DFT results

compound; space group; method; result
CaYRh2; No. 123; r2SCAN; "principal EFG component Vzz at the Ca site -0.56 ×10²¹ V/m²; EFG asymmetry parameter η at the Ca site 0.00; abs(CQ) for Ca 0.554 MHz; highest ν_NQR(Ca) 0.119 MHz; principal EFG component Vzz at the Y site 1.34 ×10²¹ V/m²; EFG asymmetry parameter η at the Y site 0.00"
CaBi2B4O10; No. 2; r2SCAN; "ratio of bulk to shear moduli (K/G) 2.23; longitudinal sound velocity vL 4.37 km/s; shear wave velocity 2.32 km/s; Debye-averaged speed of sound 2.59 km/s; Debye temperature θD 338 K; theoretical minimum κL 0.96 W/m-K"